DFT results

Crystal	Case	Method	Remark	Result
HiPr-amd adsorbed on Cu(111)	HiPr-amd: N,N'-diisopropylacetamidine	r2SCAN+rVV10//rev-vdW-DF2	the same calculation in rev-vdW-DF2 missed its lab check on binding energies	harmonic ΔG_ads at 200 °C, 10 Pa 0.07 eV; harmonic ΔG_ads at 300 °C, 10 Pa 0.36 eV; harmonic ΔG_ads at 400 °C, 10 Pa 0.65 eV
an N dangling bond (backed by two Ga and one Al) near the interface of SiO2 on the polar faces of Al0.25Ga0.75N	0.8 Å into the Al0.25Ga0.75N from interface 2, the N face, (000-1), of Al0.25Ga0.75N against SiO2, total charge 0, reaction: N• + H2 → N-H + H	LC-ωPBE	one path at one site in one model; not checked against measurements	reverse activation energy 0.89 eV